{"compound": "amorphous InGaZnO4", "system": "O atom (neighbours Ga at 1.84 Å (which has 4 O), Ga at 1.93 Å (4 O), Zn at 2.11 Å (5 O), In at 2.39 Å (4 O); 2.43 Å from the defect) at an O vacancy holding one H (charge +1; as H on metal; the missing O was bonded to 3 In and 1 Ga; nearest metals In at 1.9 Å, In at 2.1 Å, Ga at 2.4 Å, In at 2.4 Å and Ga at 3.3 Å)", "method": "LAK ΔSCF on r2SCAN geometries", "remark": "not checked against measurements; a learned potential made the glass; includes a lasting rearrangement of the glass; without the cell's charged background, about 0.2 eV higher per unit of positive charge", "oxygen 1s core-level binding energy minus its mean value in the film without defects [eV]": 0.53}